DFT results

Q: What does r2SCAN+rVV10 give for Y2PbI2 [P-3m1]?
A: The electron band mass is 0.34 mₑ.

Task: estimate the DFT (PBEsol) result for rhombohedral bismuth selenide [R-3m].
Answer: mass density 7.69 g/cc
As measured, it has a density of 7500 kg/m³.

Task: estimate the r2SCAN meta-GGA result for Na3AsS4 [P-421c].
Answer: electronic part of the relative permittivity (ε_el) 4.15, min ω_opt(Γ) 30 cm-1, wavenumber of the highest vibrational mode at the Brillouin zone center with TO–LO splitting 428 cm-1 and average polar-mode frequency ⟨ω⟩ 96 cm-1

Task: estimate the r2SCAN+rVV10 result for Ti2TlO4 [Immm] (remark: the magnetic order is undecided).
Answer: maximum local magnetic moment 0.16 Bohr magnetons, net magnetization 0.00 T, abs((N_↑ − N_↓)/(N_↑ + N_↓)) at E_F 0.0 % and energy advantage of parallel spin alignment over the best alternative arrangement -0.3 meV per magnetic atom

Q: What does DD-r2SCANH with spin-orbit coupling give for Ba2SrNbO6H [Cm]?
A: The offset of the lowest direct gap above the band gap computed with DD-r²SCANH is 0.10 eV.

Task: estimate the r2SCAN+D4 result for AlLi4H3O2 [R-3m].
Answer: V/N 7.9 Å³ per atom

Q: What does anisotropic Eliashberg theory in PBEsol give for LaTe3 [Cmcm]?
A: The superconducting critical temperature T_c (anisotropic Migdal–Eliashberg) is 1.5 K.

Q: What does HSE06 hybrid DFT give for Cs2TiW3O12 [R-3m]?
A: The electronic part of the relative permittivity (ε_el) is 4.87, the min ω_opt(Γ) is -187 cm-1 and the wavenumber of the highest vibrational mode at the Brillouin zone center with TO–LO splitting is 968 cm-1.

Task: estimate the r2SCAN meta-GGA result for TiBeSi [P63/mmc].
Answer: total magnetic moment per atom 0.00 μ_B/atom

Task: estimate the r2SCAN+rVV10 result for AuRbP [P4_12_12].
Answer: mass density 6.23 g/cc, E_hull (compound itself excluded from the hull) 83 meV atom⁻¹ and atomization energy per atom 3.19 eV per atom

Q: What does r2SCAN meta-GGA give for Cd2Pt3LiH [P4/mmm]?
A: The calculated VBM–CBM gap is 0.00 eV.

Q: What does r2SCAN+rVV10 give for magnesium hexafluorosilicate [Imma]?
A: The mass density is 2.31 g/cc, the E_hull (compound itself excluded from the hull) is 122 meV atom⁻¹ and the atomization energy per atom is 5.02 eV per atom.

Task: estimate the HSE06 hybrid DFT result for InY3Sb4O16 [P2].
Answer: V/N 13.0 Å³ per atom

Task: estimate the r2SCAN meta-GGA result for potassium tetrafluoroaluminate [P2_1/c] (remark: without LO-TO splitting).
Answer: highest Γ-point phonon frequency 676 cm-1

Q: What does r2SCAN meta-GGA give for Ge2TeSe [R3m] (gap: G0W0, wavelength: 1064, thickness: 500)?
A: The calculated Kane energy at the minimum direct band gap is 2.31 eV.

Q: What does r2SCAN meta-GGA give for CrInCu2S4 [Pm]?
A: The total magnetic moment per atom is 0.00 μ_B/atom.